Simulation summary

a-HfO2 (6.7 OH/nm²), reaction [C2H2N3]* + HfCp(NMe2)3 → NMe2* + [C2H2N3]Hf(C5H5)(NMe2)2* (HfCp(NMe2)3 = (cyclopentadienyl)tris(dimethylamido)hafnium) at a full inhibitor layer of 1,2,4-triazole (bound by triazole + OH* → C2H2N3* + H2O; 4.2 per nm²), less one molecule per cell,, 1.19 nm² supercell
functional: ωB97M-V//r2SCAN+rVV10
remark: not checked against measurements; one patch of a glass that a learned potential made
ΔE_rxn (separated reactants → adsorbed products): -0.84 eV

bare TiN(100), reaction Mo(CO)6 → Mo(CO)5* + CO* at a full inhibitor layer of 1-hexyne (bound by BuCCH → C6H9* + ½ H2; 5.6 per nm²), less one molecule per cell,, 1.78 nm² cell
functional: rev-vdW-DF2//r2SCAN+rVV10
remark: not checked against measurements
ΔE_rxn (separated reactants → adsorbed products): 0.32 eV

bare Ru(0001), reaction Ru(acac)3 → Ru(acac)2* + acac* (Ru(acac)3 = tris(acetylacetonato)ruthenium) at a full inhibitor layer of aniline (bound by aniline → C6H6N* + ½ H2; 1.9 per nm²), less one molecule per cell,, 1.57 nm² cell
functional: rev-vdW-DF2//r2SCAN+rVV10
remark: not checked against measurements; its electronic state is in doubt
ΔE_rxn (separated reactants → adsorbed products): -1.94 eV

a-SiO2 (4.1 OH/nm²), reaction [C2H3O2]* + RuCpEt(CO)2 → [C2H3O2]Ru(C5H5)Et(CO)* + CO (RuCpEt(CO)2 = dicarbonyl(cyclopentadienyl)(ethyl)ruthenium) at a full inhibitor layer of acetic acid (bound by AcOH + OH* → C2H3O2* + H2O; 3.4 per nm²), less one molecule per cell,, 1.45 nm² supercell
functional: r2SCAN+rVV10
remark: not checked against measurements; one patch of a glass that a learned potential made; the slab has a lower form
ΔE_rxn (separated reactants → adsorbed products): 1.17 eV
net reaction energy with reactants and products at infinite separation: 1.37 eV

bare Co(0001), reaction RuCp2 → Ru(C5H5)* + C5H5* (RuCp2 = bis(cyclopentadienyl)ruthenium), 0.84 nm² cell
functional: rev-vdW-DF2//r2SCAN+rVV10
remark: not checked against measurements
ΔE_rxn (separated reactants → adsorbed products): -1.88 eV

β-Si3N4(0001) with 6.0 OH and 6.0 NH per nm², carrying the product of O-H* + Mo(MeCp)(CO)2(NO) → O-Mo(CO)2(NO)* + MeCpH, reaction Mo(CO)2(NO)* + H2 → Mo(CO)(NO)(H2)* + CO, 1.50 nm² supercell
functional: rev-vdW-DF2//r2SCAN+rVV10
remark: not checked against measurements; the precursor's own reaction is doubtful; the slab has a lower form
ΔE_rxn (separated reactants → adsorbed products): 1.15 eV
net reaction energy with reactants and products at infinite separation: 1.30 eV
energy of desorption of the volatile product: 0.16 eV

amorphous MoO3 with 4.1 OH per nm² (a model of molybdenum's native oxide), reaction O-H* + MoCl5 → O-MoCl4* + HCl at a full inhibitor layer of (dimethylamino)trimethylsilane (bound by SiMe3(NMe2) + H* → SiC3H9* + C2H7N; 2.7 per nm²), 1.46 nm² cell
functional: optB88-vdW//r2SCAN+rVV10
remark: not checked against measurements; a product has no bond to the surface, and might desorb; a surface atom is drawn up, over an unknown barrier; an electron may have moved between the precursor and the surface; its electronic state is in doubt; may be too low, as electrons probably enter the slab's coarsely sampled conduction band; one patch of a glass that a learned potential made
net reaction energy with reactants and products at infinite separation: -0.91 eV

bare NiAl(110) surface, reaction MoO2Cl2 → MoO2Cl2* (between the inhibitors) at a full inhibitor layer of butanethiol (bound by BuSH → C4H9S* + ½ H2; 6.5 per nm²), less one molecule per cell,, 0.92 nm² supercell
functional: rev-vdW-DF2//r2SCAN+rVV10
remark: not checked against measurements; the reference layer relaxed to a lower form
ΔE_rxn (separated reactants → adsorbed products): -1.69 eV

OH-terminated a-WO3 (4.1 OH/nm²) as a model for tungsten native oxide, reaction [C4H9O3P]H* + HfCl4 → [C4H9O3P]HfCl3* + HCl at a full inhibitor layer of butylphosphonic acid (bound by BuPO3H2 + OH* → PC4H10O3* + H2O; 1.4 per nm²), 1.46 nm² supercell
functional: rev-vdW-DF2//r2SCAN+rVV10
remark: not checked against measurements; one patch of a glass that a learned potential made
net reaction energy with reactants and products at infinite separation: -0.64 eV

bare Cu(111) slab, reaction [C6H6N]* + TiBr4 → Br* + [C6H6N]TiBr3 at a full inhibitor layer of aniline (bound by aniline → C6H6N* + ½ H2; 5.4 per nm²), less one molecule per cell,, 1.48 nm² supercell
functional: rev-vdW-DF2//r2SCAN+rVV10
remark: not checked against measurements
net reaction energy with reactants and products at infinite separation: -0.72 eV

bare W(110) slab, reaction Al(iBu)3 → Al(iBu)2* + iBu* (Al(iBu)3 = triisobutylaluminium) at a full inhibitor layer of aniline (bound by aniline → C6H6N* + ½ H2; 2.7 per nm²), less one molecule per cell,, 1.48 nm² supercell
functional: optB88-vdW//r2SCAN+rVV10
remark: not checked against measurements
ΔE_rxn (separated reactants → adsorbed products): -1.61 eV

Si(100)-(2×1), with one H on each dimer atom, carrying the product of Mo(cht)(CO)3 → Mo(cht)(CO)2* + CO, reaction Mo(cht)(CO)2* + H2 → Mo(cht)(CO)(H2)* + CO, 1.18 nm² supercell
functional: r2SCAN+rVV10
remark: not checked against measurements
ΔE_rxn (separated reactants → adsorbed products): 1.18 eV
net reaction energy with reactants and products at infinite separation: 1.34 eV
energy of desorption of the volatile product: 0.16 eV